Simulation summary

Calculations on ordered Hf0.25Ti0.75Si (Pmmm) (-2.25% uniaxial strain along [001]) with GGA-PBEsol yield a d_max from Si to its first coordination shell of 2.890 Å and a mean transverse normal strain of 0.915 %. With GGA-PBEsol, we obtain for PtCoNi2Si4 (Pm) (+1.6% uniaxial strain along [010]) a d_max from Si to its first coordination shell of 2.607 Å and a mean transverse normal strain of -0.643 %. Calculations on ordered Si0.5Ge0.5 (C2/c) (at 1 GPa) with r²SCAN yield a d_max from Si to its first coordination shell of 2.392 Å and a volume strain εV of -1.145 %. With GGA-PBEsol, we obtain for ZrPtSi2 (Pmc21) (+1% uniaxial strain along [010]) a d_max from Si to its first coordination shell of 3.034 Å and a mean transverse normal strain of -0.442 %. With r²SCAN, we obtain for Ru3Pd2Ge2Si3 (Cmmm) (at 3 GPa) a d_max from Si to its first coordination shell of 2.610 Å and a volume strain εV of -1.364 %. With DFT-LDA, we obtain for ordered Ge0.25Si0.75O2 (C2/m) (-1% uniaxial strain along [001]) a d_max from Si to its first coordination shell of 1.822 Å and a mean transverse normal strain of 0.311 %. Calculations on RuCoNi2Si8 (P2/m) (-1% biaxial strain in the (001) plane) with DFT-LDA yield a d_max from Si to its first coordination shell of 2.916 Å and a strain perpendicular to the (001) plane of 0.877 %. Calculations on ordered Ge0.5Si0.5O2 (Cmmm) (+1% uniaxial strain along [100]) with GGA-PBEsol yield a d_max from Si to its first coordination shell of 1.820 Å and a mean transverse normal strain of -0.121 %. With GGA-PBE, we obtain for ZrSiC2 (Cm) (at 3 GPa) a d_max from Si to its first coordination shell of 2.018 Å and a volume strain εV of -1.610 %. With GGA-PBEsol, we obtain for ZrTi3Si8 (C222) (-1% uniaxial strain along [100]) a d_max from Si to its first coordination shell of 3.277 Å and a mean transverse normal strain of 0.073 %. With GGA-PBEsol, we obtain for PtCoGeSi (Pm) (-1.5% biaxial strain in the (100) plane) a d_max from Si to its first coordination shell of 2.750 Å and a strain perpendicular to the (100) plane of 1.493 %. With GGA-PBEsol, we obtain for SnGeSi10 (Cm) (+1.2% biaxial strain in the (001) plane) a d_max from Si to its first coordination shell of 2.559 Å and a strain perpendicular to the (001) plane of -0.585 %.